Simulation summary

SevenNet-l3i5 (machine-learned potential) run on gadolinium tantalum oxide GdTaO4 [#13], under biaxial strain of +1.5% in the (100) plane finished: strain energy E_s = 3.977 meV per atom, average in-plane stress (σ_xx + σ_yy)/2 (tensile > 0) = 3.178 GPa
MACE-MPA-0 (machine-learned potential) run on RuNiAl2 [Pmn21] (remark: doubtful: it relaxed to a cell whose proportions differ from the given one's by over 8%) finished: formation energy = -0.35 eV/atom
rVV10 run on calcium titanium ruthenium oxide Ca2TiRuO6 [#123], constrained to the Sr2TiRuO6 lattice (remark: doubtful) finished: maximum local spin moment = 0.403 Bohr magnetons
DFT-PBE run on Ga6BSi2 [P-62m] (remark: doubtful) finished: D(E_F) = 0.423 states/eV per atom